Computed values

| compound | space group | functional | Λ_50 (r2SCAN+U phonon BTE, 300 K) [nm] | relative weight of four-phonon processes in the scattering of heat-conducting phonons at room temperature (r2SCAN+U Boltzmann transport) [%] | r2SCAN+U lattice thermal conductivity at room temperature for a grain size of 50 nm, normalized to the bulk value [%] |
|---|---|---|---|---|---|
| triclinic Fe2GeO5 | P-1, no. 2 | r2SCAN+U | 78.8 | 3.8 | 45.6 |